Calculated properties

PBE run on SiGeAs2O (space group P21) (remark: doubtful: it includes the strain energy of another functional's geometry) finished: energy of mixing from Si2As2O and Ge2As2O in the Cmc21 structure = -9.107 meV/atom